Calculated properties

TlInS₂ in R3̄m by r2SCAN => shear modulus 26 GPa, Young's modulus 66 GPa